DFT results

Formula, Symmetry, Theory, Energy of mixing from ZnSiO3 and CdSiO3 in the C2/m structure [meV/atom]
ZnCdSi₂O₆, Cm, PBEsol, 4.401